Simulation summary

[r2SCAN+rVV10] palmierite-type Ba3V2O8 (0001) covered by tetragonal Mo2N (001): shortest interatomic distance across the interface = 2.17 Å, interface dipole potential = 3.22 eV
[r2SCAN+rVV10] cuprite Cu2O (111) covered by cubic Laves phase NdMg2 (111): shortest interatomic distance across the interface = 2.23 Å, interface dipole potential = -0.823 eV
[r2SCAN+rVV10] P63/mmc Co(0001) on Fm-3m MgO(100): shortest interatomic distance across the interface = 2.30 Å, interface dipole potential = 1.90 eV
[r2SCAN+rVV10] orthorhombic Ca3VN3 (001) covered by cubic Ca (110): shortest interatomic distance across the interface = 2.38 Å, interface dipole potential = 0.303 eV
[r2SCAN+rVV10] rhombohedral Ba3As2O8 (0001) covered by face-centered cubic Al (111): shortest interatomic distance across the interface = 2.00 Å, interface dipole potential = 3.50 eV
[r2SCAN+rVV10] Pm-3m HoRh(110) on R-3m TlBiTe2(10-14): shortest interatomic distance across the interface = 2.63 Å, interface dipole potential = -0.612 eV
[r2SCAN+rVV10] Fm-3m Pt(110) on R-3m NaInSe2(10-14): shortest interatomic distance across the interface = 2.45 Å, interface dipole potential = 1.52 eV
[r2SCAN+rVV10] hexagonal BN (0001) covered by cubic C (111), coincidence cell 2: shortest interatomic distance across the interface = 1.51 Å